compound, system, theory, remark, result
clean Ru(0001), "tetrakis(ethylmethylamido)hafnium adsorbed on a full inhibitor layer of acetylacetone (enol) (bound by Hacac → C5H7O2* + ½ H2; 2.5 per nm²), 1.57 nm² cell, gas at 10 Pa", transition-state theory on r2SCAN+rVV10, not checked against measurements; with estimated vibrations, "log10 of the equilibrium fractional coverage of the molecular (non-dissociated) precursor state at 250 °C, ignoring its reactions -6.4"
amorphous Al₂O₃ with 7.2 OH per 100 Å² of surface, "FC6H4NH2 adsorbed, 1.11 nm² cell, gas at 10 Pa", transition-state theory on ωB97M-V//r2SCAN+rVV10, not checked against measurements; one patch of a glass that a learned potential made; the slab has a lower form, "log10 of the equilibrium fractional coverage of the molecular (non-dissociated) precursor state at 250 °C, ignoring its reactions -0.6"
amorphous HfO₂ with 6.7 OH per 100 Å² of surface, "dichlorobis(cyclopentadienyl)hafnium adsorbed, 1.19 nm² cell, gas at 10 Pa", transition-state theory on HSE06-D3(BJ)//r2SCAN+rVV10, not checked against measurements; one patch of a glass that a learned potential made, "log10 of the equilibrium fractional coverage of the molecular (non-dissociated) precursor state at 250 °C, ignoring its reactions 0.0"
"amorphous Si₃N₄ film surface with NH₂ and NH site densities of 4.3 and 4.3 nm⁻², respectively", "tricarbonyl(cycloheptatriene)molybdenum adsorbed on a full inhibitor layer of acetic acid (bound by AcOH + NH2* → C2H3O2* + NH3; 4.3 per nm²), 1.16 nm² cell, gas at 10 Pa", transition-state theory on HSE06-D3(BJ)//r2SCAN+rVV10, not checked against measurements; one patch of a glass that a learned potential made; the slab has a lower form; with estimated vibrations, "log10 of the equilibrium fractional coverage of the molecular (non-dissociated) precursor state at 250 °C, ignoring its reactions -6.4"
bare Co(0001), "MoCl5 adsorbed on a full inhibitor layer of 3-hexyne (bound by hexyne → C6H9* + ½ H2; 3.4 per nm²), less one molecule per cell,, 1.47 nm² cell, gas at 10 Pa", transition-state theory on optB88-vdW//r2SCAN+rVV10, not checked against measurements; with estimated vibrations, "log10 of the equilibrium fractional coverage of the molecular (non-dissociated) precursor state at 400 °C, ignoring its reactions 0.0"
clean Cu(111), "H2 adsorbed on a full inhibitor layer of methanesulfonic acid (bound by MeSO3H → CH3SO3* + ½ H2; 5.4 per nm²), 1.48 nm² cell, gas at 10 Pa", transition-state theory on optB88-vdW//r2SCAN+rVV10, r2SCAN+rVV10 missed its lab check on layers' densities and losses, "log10 of the equilibrium fractional coverage of the molecular (non-dissociated) precursor state at 250 °C, ignoring its reactions -12.5"
(101) face of α-cristobalite (SiO₂) bearing 4.9 silicon–hydrogen bonds per square nanometer, "MoCl5 adsorbed, 1.63 nm² cell, gas at 10 Pa", transition-state theory on r2SCAN+rVV10, not checked against measurements, "log10 of the equilibrium fractional coverage of the molecular (non-dissociated) precursor state at 250 °C, ignoring its reactions -9.3"
clean W(110), "H2O adsorbed on a full inhibitor layer of bis(dimethylamino)dimethylsilane (bound by SiMe2(NMe2)2 → SiC4H12N* + C2H6N*; 1.3 per nm²), 1.48 nm² cell, gas at 10 Pa", transition-state theory on rev-vdW-DF2//r2SCAN+rVV10, r2SCAN+rVV10 missed its lab check on layers' densities and losses, "log10 of the equilibrium fractional coverage of the molecular (non-dissociated) precursor state at 250 °C, ignoring its reactions -10.4"
Cu2O(100) with 5.6 bridging OH per nm² (a model of copper's native oxide), "tetrakis(dimethylamido)molybdenum adsorbed, 1.43 nm² cell, gas at 10 Pa", transition-state theory on optB88-vdW//r2SCAN+rVV10, not checked against measurements, "log10 of the equilibrium fractional coverage of the molecular (non-dissociated) precursor state at 250 °C, ignoring its reactions -3.6"
"H-terminated Si(100)-(2×1), one H per surface dimer atom", "acetylacetone (enol) adsorbed, 1.18 nm² cell, gas at 10 Pa", transition-state theory on rev-vdW-DF2//r2SCAN+rVV10, not checked against measurements, "log10 of the equilibrium fractional coverage of the molecular (non-dissociated) precursor state at 250 °C, ignoring its reactions -10.2"
clean (100)-oriented TiN surface, "2,2,6,6-tetramethyl-3,5-heptanedione (enol) adsorbed, 1.78 nm² cell, gas at 10 Pa", transition-state theory on optB88-vdW//r2SCAN+rVV10, not checked against measurements, "log10 of the equilibrium fractional coverage of the molecular (non-dissociated) precursor state at 250 °C, ignoring its reactions 0.0"
clean (100)-oriented TiC surface, "HfCl4 adsorbed, 1.21 nm² cell, gas at 10 Pa", transition-state theory on rev-vdW-DF2//r2SCAN+rVV10, not checked against measurements, "log10 of the equilibrium fractional coverage of the molecular (non-dissociated) precursor state at 250 °C, ignoring its reactions 0.0"